ordered Na$_{1.5}$Li$_{1.5}$As in P$\bar{3}$m1 was studied in r2SCAN, where its formation energy equals -0.68 eV/atom.
Within r2SCAN+rVV10, Y$_3$SiSe$_2$ in Immm is found to have a formation energy of -1.77 eV/atom.
AcZnAsO in Cmcm was studied in HSE06, where its formation energy equals -1.66 eV/atom.
Within r2SCAN+U, C2/c clinoferrosilite (ferrous metasilicate) is found to have a formation energy of -2.48 eV/atom. In the lab, FeSiO3 (phase not stated) shows a formation enthalpy of -276 kcal/mol (298 K).
Within PBEsol, AgBiTeSe in R3m is found to have a formation energy of -0.19 eV/atom.
BiCu$_2$O$_4$ in C2/c was studied in r2SCAN+U, where its formation energy equals -0.96 eV/atom.
Within r2SCAN+rVV10, Be$_3$SiS$_5$ in C222$_1$ is found to have a formation energy of -1.05 eV/atom.
Within r2SCAN+rVV10, ordered Cd$_{0.375}$Zn$_{0.625}$Br$_2$ in C2 is found to have a formation energy of -0.99 eV/atom.
NiVO$_3$ in P$\bar{1}$ was studied in r2SCANh, where its formation energy equals -2.23 eV/atom.
RaHfSe$_3$ in Pnma was studied in r2SCAN+rVV10, where its formation energy equals -1.89 eV/atom.
silver antimonate (AgSbO$_3$) in Pn$\bar{3}$ was studied in r2SCAN, where its formation energy equals -1.10 eV/atom.
YGaPb$_8$ in Cmmm was studied in r2SCAN, where its formation energy equals -0.10 eV/atom.